Computed values

LiZn$_{2}$GaS$_{4}$ in I$\bar{4}$2m, #121, -2.4% (100) biaxial strain, out-of-plane dimension fixed by B1WC -> calculated minimum direct band gap 3.747 eV
Heusler MnCo$_{2}$Ge, (001)-plane biaxial strain: -1.6% by DFT (r2SCAN) -> crystal density 8.989 g/cm³, mean nearest-neighbour (NN) spacing 2.452 angstrom, minimum first-shell distance around Ge 2.452 angstrom, first-shell Ge bond distance (max.) 2.452 angstrom, out-of-plane strain ε$_{⊥}$ for the (001) orientation 1.866 %
Ga$_{3}$Al$_{2}$PSb$_{4}$ in R3m, #160, -2.4% strain applied along the [11$\bar{2}$0] axis by DFT (LDA) -> average DOS within approximately ±0.2 eV of the Fermi level 0.027 states/eV per atom
IrPd$_{5}$Si$_{3}$ in I$\bar{4}$m2, #119 by r²SCAN+rVV10 -> average volume per atom 15.0 A^3/atom
CrGa in Pm-3m by AM05 -> total magnetic moment per atom 0.00 μB/atom
ZnSnAs$_{2}$ in Pmm2, #25 by mBEEF (remark: doubtful: it includes the strain energy of another functional's geometry) -> energy per atom referenced to the I$\bar{4}$2d atomic arrangement 3.821 meV/atom
V2Sn3S6Se4 in P3m1, +1% uniaxial strain along [11-20] by rev-vdW-DF2 -> average volume per atom 22.2 A^3/atom
Mn$_{2}$CoPtNi$_{2}$ in P4mm, #99 by DFT (r2SCAN) (remark: doubtful) -> μ$_{orb}$ of the most magnetic element 0.010 Bohr magnetons
PbGe11Si2 in R3m by DFT (r2SCAN) -> calculated VBM–CBM gap 0.00 eV
La$_{2}$Au$_{2}$CuPt$_{3}$ in Cm, #8, (001)-plane biaxial strain: +2.4% by DFT (r2SCAN) (remark: doubtful) -> average DOS within approximately ±0.2 eV of the Fermi level 0.298 states/eV per atom, total energy per atom referenced to zero strain 8.925 meV/atom
KVO$_{2}$ in C2/m, #12, cell parameters taken from KCrO$_{2}$ by DFT (PBEsol) -> average DOS within approximately ±0.4 eV of the Fermi level 0.696 states/eV per atom, largest local magnetic moment (spin contribution) 1.564 Bohr magnetons
Mg$_{2}$Co$_{2}$Si in P4/mbm, #127 by DFT (PBEsol) -> average DOS within approximately ±0.2 eV of the Fermi level 0.693 states/eV per atom, Voigt–Reuss–Hill shear modulus 61.31 GPa, Hill Young's modulus E$_{H}$ 157.2 GPa, C$_{11}$ 215.0 GPa, C$_{12}$ 140.9 GPa, C$_{13}$ 52.35 GPa
C$_{12}$H$_{4}$I$_{4}$Se$_{2}$S$_{4}$ in P$\bar{1}$, #2, pressurized to 6 GPa by ωB97X -> calculated VBM–CBM gap 3.69 eV
Pb$_{2}$ScBiO$_{6}$ in R$\bar{3}$, #148 by HSE12 -> calculated VBM–CBM gap 3.21 eV
CrCo$_{3}$ in Pm$\bar{3}$m, #221 by MACE-MPA-0 (machine-learned potential) -> polycrystalline longitudinal sound velocity 6.457 km/s, S-wave velocity of the polycrystalline material 3.760 km/s, elastic-constant Debye temperature T$_{D}$ 559.2 K
InGaS$_{2}$ in P3m1, #156 by HSE06+D3 -> average volume per atom 24.3 A^3/atom